Calculations on SbCuTe2 [P21/m] with PET-OMat-S (machine-learned potential) yield an E_form of -0.07 eV atom⁻¹.
Calculations on Ba3Sb2P [P-62m] with DFT-r2SCAN yield an E_form of -1.22 eV atom⁻¹.
With DFT-PBEsol, we obtain for TiCo2Ag2Se6 [P-31m] an E_form of -0.38 eV atom⁻¹.
Calculations on Sn2AlZnBa3 [Imm2] with r2SCAN+D3(BJ)-ATM+SOC yield an E_form of -0.62 eV atom⁻¹.
With DFT (LDA), we obtain for SiSb4Te7 [P-3m1] (remark: doubtful: it includes the strain energy of another functional's geometry) an E_form of -0.05 eV atom⁻¹.
With TM, we obtain for Sn5Ge3O8 [I4mm] (remark: doubtful: it includes the strain energy of another functional's geometry) an E_form of -1.31 eV atom⁻¹.
With SevenNet-0 (machine-learned potential), we obtain for In2Se [Pnnm] an E_form of -0.28 eV atom⁻¹.
With DFT (LDA), we obtain for Rh3YSi2 [P6/mmm] an E_form of -1.06 eV atom⁻¹.